In4Al10GeSb13 (P1) by GGA-PBEsol → calculated largest energy gap near the Fermi level 0.686 eV, calculated HOMO-LUMO gap 0.000 eV
CaMg8Y3 (P3m1) by GGA-PBEsol → DOS within ~0.4 eV of EF 0.985 states/eV per atom
ZrGeO4 (I41/a), (101) surface, 8.8 Å film by DFT-LDA (remark: doubtful: it includes the strain energy of another functional's geometry) → γ_surf 2.04 J m⁻²
AlSb4SnZr10 (C2), neutral Sb self-interstitial (Sb_i), pure-element reservoirs, 32-atom supercell by r2SCAN+SOC (remark: doubtful: it includes the strain energy of another functional's geometry) → formation energy E_f 3.26 eV
CuS3Sn (P21/m) by rMS-RPBEl → DOS within ~0.4 eV of EF 0.306 states/eV per atom
B4RuU (Cmmm), (010) surface plane, 14.0 Å thick by r²SCAN → DOS within ~0.2 eV of EF 0.921 states/eV per atom
La2PdPt (R-3m), (11-20) surface plane, 8.4 Å thick by GGA-PBEsol → γ_surf 1.08 J m⁻²
Pt5Sn (Cmmm), (010) surface plane, 11.9 Å thick by TM → DOS within ~0.2 eV of EF 0.824 states/eV per atom
C4Ce2FLi3O12 (P63/mmc) by HISS → largest local spin magnetic moment μ_spin 0.934 Bohr magnetons
wurtzite-stannite Cu2MnS4Si, Te-on-S substitution (TeS) (site 2 of 3), sublattice concentration 1/16 by r2SCAN+rVV10 → net magnetic moment of the simulation cell (spin only) 20 Bohr magnetons, largest local spin magnetic moment μ_spin 4.321 Bohr magnetons
CuGe2Mg3Y3 (P-62m), (10-10) surface plane, 18.6 Å thick by HSE → calculated bandgap 0.00 eV
Ba4In3MgSr8 (I4mm) by DFT-LDA (remark: doubtful: it includes the strain energy of another functional's geometry) → formation energy from the elements -0.15 eV atom⁻¹
MoTa5 (Cmmm) by EAM (force field) → bulk modulus B 202 GPa
Pd3Se4Tl2 (Fmmm), (001) surface plane, 12.0 Å thick by r²SCAN → E_vac − E_VBM 4.76 eV
GeTiZr (I4/mmm), (001) surface plane, 14.8 Å thick by HISS → vacuum work function 3.33 eV
LiBa2AgP2 (P-6m2), (11-20) surface, 11.1 Å film by r2SCAN+D3(BJ)-ATM+SOC → calculated lowest direct bandgap 0.847 eV
ilmenite-type nickel titanate by GW (G0W0 from r2SCAN) (remark: not the ground state) → calculated largest energy gap near the Fermi level 3.795 eV, calculated HOMO-LUMO gap 3.795 eV
Al4Mo2Sc (I4/mmm), neutral interstitial C (C_i), 28-atom host supercell by vdW-DF → DOS within ~0.4 eV of EF 0.464 states/eV per atom
RuSc2Zn4 (P4/nmm), Zr-on-Sc substitution (ZrSc) (10-fold site), sublattice concentration 1/8 by rVV10 (remark: doubtful: it includes the strain energy of another functional's geometry) → ΔE_sub 0.35 eV
Cu2HfPd5 (C2/m), neutral Pd monovacancy (VPd) (next to 4 Cu, 2 Hf and 6 Pd), pure-element reservoirs, 32-atom supercell by r2SCAN+D3(BJ)+SOC (remark: doubtful: it includes the strain energy of another functional's geometry) → formation energy E_f 2.24 eV
CdSTe2Zn2 (P3m1), (11-20) surface plane, 6.4 Å thick by GGA-PBEsol → calculated lowest direct bandgap 1.706 eV
Ge3La2Pt (Pmm2), Ca-on-La substitution (CaLa) (next to 8 Ge and 4 Pt), sublattice concentration 1/8 by GGA-PBEsol → DOS within ~0.4 eV of EF 0.461 states/eV per atom
F6TaTl (R-3), Pb-on-Tl substitution (PbTl), sublattice concentration 1/4 by GGA-PBEsol → net magnetic moment of the simulation cell (spin only) 1 Bohr magnetons, largest local spin magnetic moment μ_spin 0.210 Bohr magnetons
AgGe2In3Y3 (P31m), neutral In monovacancy (VIn), 27-atom host supercell by OFR2 → DOS within ~0.4 eV of EF 0.494 states/eV per atom
CuHfPdPt (I-4m2) by PET-MAD-S 1.6 (machine-learned potential) → lowest q = 0 optical phonon frequency ν_opt (minus sign if imaginary) 123.3 cm-1
aluminum tetraoxycarbide (Cmc21), Br-on-O substitution (BrO) (site 2 of 3), sublattice concentration 1/16 by mTASK → net magnetic moment of the simulation cell (spin only) 0.997 Bohr magnetons, largest local spin magnetic moment μ_spin 0.066 Bohr magnetons
Rh5Pd (P4/mmm), (110) surface, 3.8 Å film by optPBE-vdW (remark: doubtful: it includes the strain energy of another functional's geometry) → γ_surf 2.34 J m⁻²
Au2CaCuIn3Y2 (Amm2) by HSE → DOS within ~0.2 eV of EF 0.322 states/eV per atom
Ge3O8Pb (P2) by MACE-MPA-0 (machine-learned potential) → formation energy from the elements -1.51 eV atom⁻¹
manganese disilicide, (001)-oriented film, thickness of about 15 Å, with substitution of the outermost Si by Au by WC → vacuum work function 4.76 eV
HfN5Ti3Zr (I4mm) by GGA-PBEsol → DOS within ~0.4 eV of EF 0.401 states/eV per atom, G_Hill 181.0 GPa, Hill Young's modulus EH 446.9 GPa, C11 521.4 GPa, C12 211.8 GPa, C13 119.6 GPa
BaNiO5Y2 (Immm), (100) surface plane, 3.7 Å thick by HISS (remark: not the ground state) → electron affinity 1.39 eV